DFT results

rev-vdW-DF2 gives NH2 on an otherwise clean Ru(10-10) surface (associative (non-dissociative) adsorption at 1.09 nm⁻²) a shortest bond from adsorbate N to surface Ru of 2.10 Å.

rev-vdW-DF2 predicts that CH3NH2 adsorbed on Al/Ru-terminated RuAl(110) has a shortest bond from adsorbate N to surface Ru of 2.24 Å, a C-H bond length within the adsorbate of 1.10 Å, a C-N bond length within the adsorbate of 1.48 Å and a N-H bond length within the adsorbate of 1.02 Å.